Simulation summary

Calculations on a surface Al atom (bonded to 6 Al, and to N of the adsorbate; 0.5 Å above the adsorbate-free surface's top heavy atom) beside the adsorbed product of the step Hf(NMe2)4 → Hf(NMe2)3* + NMe2* on bare Al(111) (coverage 0.91 per nm²) with r2SCAN+rVV10 (remark: the product may have lower forms) yield a shortest bond length Al-Al of 2.84 Å, a longest bond length Al-Al of 2.91 Å and a bond length Al-N (to the adsorbate) of 2.04 Å.